Simulation summary

tetragonal strontium carbide in I4/mmm, No. 139, (110) facet, thickness t = 5.8 Å / HSE06@PBE / calculated minimum direct energy gap: 3.810 eV
ZnSnAs2 in P3m1, (11-20) surface, 8.4 Å film / PBE / calculated minimum direct energy gap: 0.536 eV; vs measured: bulk ZnSnAs2 (chalcopyrite, I-42d): band gap = 0.73 eV (at Γ)